| formula | case | method | remark | change in electron Schottky barrier height on polarization reversal (P away from minus toward the electrode) [eV] |
|---|---|---|---|---|
| a shorted capacitor of polar (Pca21) Hf0.5Zr0.5O2 (001) between Ti-ended TiN(111) electrodes | 8 cation planes thick, ordered alloy, rock-salt TiN strained to fit the film, abrupt single-domain model, polarization counted from cubic fluorite, with 1/2 N added for each outermost cation at its top interface, at the bottom electrode | PBEsol on r2SCAN+rVV10 geometries | the same calculation in r2SCAN+rVV10 missed its lab check; a band edge is near the Fermi level in r2SCAN+rVV10, so carriers may spill into the film; electrons in the film probably pin an interface's barrier; includes any change in the interface's bonding | 0.41 |
| TaN/o-Hf₀.₅Zr₀.₅O₂/TaN stack in short circuit ((001)-oriented Pca2_1 film, Ta-terminated (111) electrodes) | 8 cation planes thick, ordered alloy, rock-salt TaN strained to fit the film, abrupt single-domain model, polarization counted from cubic fluorite, with 1/2 O added for each outermost cation at its top interface, at the bottom electrode | RPBE on r2SCAN+rVV10 geometries | the same calculation in r2SCAN+rVV10 missed its lab check; an electrode reconstructed; includes any change in the interface's bonding | -0.72 |
| a shorted capacitor of polar (Pca21) Hf0.5Zr0.5O2 (001) between Mo(110) electrodes | 8 cation planes thick, ordered alloy, bcc Mo strained to fit the film, abrupt single-domain model, polarization counted from cubic fluorite, with Mo in place of all the outermost cations and 1 O added for each outermost cation at its top interface, at the top electrode | TASK on r2SCAN+rVV10 geometries | the same calculation in r2SCAN+rVV10 missed its lab check; sensitive to spin; includes any change in the interface's bonding | 0.38 |